{"formula": "Cr2W3V3", "case": "thin (010)-oriented layer, film thickness ca. 8 Å, Miller indices {110} in the underlying tetragonal lattice, Mo substitution at the outermost V positions", "xc": "HSE06", "computed bandgap [eV]": 0.00}
{"formula": "GaAg2BO4", "sg": "I-4, tetragonal", "xc": "HSE03", "computed bandgap [eV]": 1.82}
{"formula": "PtSbSe", "sg": "Pmn2_1, orthorhombic", "case": "(010) slab, slab thickness = 20.7 Å", "xc": "HSEsol", "computed bandgap [eV]": 0.00}
{"formula": "PaCl4", "case": "(001) film, about 8 Å thick, with I for the outermost Cl", "xc": "SCAN+rVV10", "remark": "doubtful: so small a gap may close between the k-points", "computed bandgap [eV]": 0.04}
{"formula": "YNiAl2", "sg": "Cmmm", "xc": "TASK", "computed bandgap [eV]": 0.00}
{"formula": "Bi2GaIn6", "case": "thin (001)-oriented layer, slab thickness of about 8 Å, indexed in the ordered cell, In atoms nearest the surface replaced with Sn", "xc": "AM05", "computed bandgap [eV]": 0.00}
{"formula": "TiP2O6F2", "sg": "P-3m1, trigonal", "case": "nanosheet, 2-layer-thick film", "xc": "HSE06+D3", "computed bandgap [eV]": 4.14}
{"formula": "Na2FrSbS4", "sg": "I-42m, tetragonal", "case": "(100) slab, slab thickness = 3.7 Å", "xc": "HSE06", "computed bandgap [eV]": 3.22}